DFT-HSE06 predicts that WSc5YO12 (P1) (+1% biaxial strain parallel to (001)) has a calculated band gap of 4.67 eV.
PBEsol+DMFT predicts that Fe2Sr2OS2H2 (I4/mmm) (fixed Sr2Fe2OS2F2 cell) has a calculated band gap of 2.04 eV.
evGW@r²SCAN gives NaH3N3C3O3Cl (R3m) (-0.75% biaxial strain in the (0001) plane) a calculated band gap of 9.54 eV.
vdW-DF3-opt1 predicts that Zn3HgCdS5 (Imm2) (fixed CdHgZn3Se5 cell) has a calculated band gap of 0.53 eV.
DFT-r2SCAN gives Cd2CaSb2 (P-3m1) (P = 2 GPa) a calculated band gap of 0.62 eV.
HSEsol gives Sn2Sc6C (Fm-3m) (fixed Sc6Sn2O cell) a calculated band gap of 0.00 eV.
DD-RSH-CAM gives HgPb2I4 (C2/m) a calculated band gap of 3.16 eV.
DFT-r2SCAN predicts that Co4HfZrGe4 (Cmmm) has a calculated band gap of 0.00 eV.
DD-RSH-CAM predicts that tetrabromosilane (I-42m) has a calculated band gap of 7.61 eV.
DFT-r2SCAN gives beta-MoB2 (R-3m) (at 10 GPa) a calculated band gap of 0.00 eV. In the lab, MoB2 (phase not stated) at ambient pressure shows a band gap of 0 eV (a metal, no gap).
DFT-HSE06 predicts that ScGa2AlN4 (Cmmm) (+1% biaxial strain in the (010) plane) has a calculated band gap of 1.65 eV.
DFT (LDA) predicts that Cr2MnMo3V6 (Cmmm) (under uniaxial strain of +1.2% in the [010] direction) has a calculated band gap of 0.00 eV.
HISS gives InRhPtHf (F-43m) a calculated band gap of 0.00 eV.
HISS gives Ga2Zn2ScSr (P-3m1) (fixed SrYZn2Ga2 cell) a calculated band gap of 0.00 eV.
OFR2 predicts that AlGa4AsSb4 (R3m) has a calculated band gap of 0.00 eV.
DFT (LDA) gives BSi2P (I-42d) a calculated band gap of 0.30 eV.